1. monoclinic HfO2, S–N complex (S_O–N_O): r2SCAN (remark: a level of N_O–S_O may be missing) metastable transition level above valence band (+2/+1) 1.03 eV, metastable transition level above valence band (+1/0) 2.81 eV, metastable transition level above valence band (0/-1) 1.41 eV